Simulation summary

formula  symmetry  system  theory  result
AlGa₃N₂P₂  Pm  -  DFT-PBEsol  mass per unit volume 4.505 g/cm³; nearest-neighbor distance averaged over all atoms 2.053 Å; unit-cell edge length a 5.646 Å; unit cell dimension b 3.456 Å; unit-cell edge length c 6.160 Å; ∠(a, c) of the conventional cell 90.55 deg
Ti₃InN₄  Pm3̄m  O_N (next to 6 Ti), 1 in every 16 substituted  DFT-PBEsol  unit-cell edge length a 4.343 Å; average distance from the dopant site to its 6 nearest neighbors 2.338 Å; relative change in volume per atom 0.712 %